With r2SCAN meta-GGA, we obtain for the (211) face of Nb3Si2 (niobium silicide) [P4/mbm] a work function of 4.19 eV.

Calculations on RbCu2TaS4 (rubidium copper tantalum sulfide) [Ama2] with AMSET without the carriers' screening of phonons (r²SCAN's bands fitted to HSE06's, with spin-orbit coupling) yield a share of polar phonons in the pure crystal's scattering of electrons at 600 K of 96 %, a ratio of the best axis's peak power factor with electrons at 600 K by AMSET to the worst axis's at that doping of 13.5, a peak power factor with electrons at 600 K by AMSET along the best axis of 3.2 μW/(cm K²), a conductivity with 10¹⁹ electrons per cm³ at 600 K by AMSET of 1 S/cm and a mobility with 10¹⁹ electrons per cm³ at 600 K by AMSET of 1 cm²/(V s).

With r2SCAN meta-GGA, we obtain for ScHf2N3 (scandium hafnium nitride) [P-3m1] a least plasma energy over polarisations of 6.29 eV, a ratio of the second-greatest to the greatest of the three principal plasma energies of 1, a share of sunlight that a flat surface absorbs of 18 %, a transmittance of daylight through a film 10 nm thick of 79 %, a plasmonic quality −ε1/ε2 at 633 nm of 6.70 and a reflectance at 633 nm of 92 %.

Calculations on AuCdCuSiTe4(101) [I-4] with r²SCAN+rVV10 yield a surface energy of 0.44 J/m2.